Calculated properties

Calculations on Cs5 Cu1 O2 Po1 (No. 123) with r2SCAN+rVV10 yield an electric field gradient Vzz at Cu of -10.9 ×10²¹ V/m², an asymmetry parameter η of the Cu EFG tensor of 0.00, a magnitude of the Cu quadrupole coupling constant of 58.0 MHz, a highest Cu NQR frequency of 29.0 MHz, an electric field gradient Vzz at Po of 1.37 ×10²¹ V/m² and an asymmetry parameter η of the Po EFG tensor of 0.00.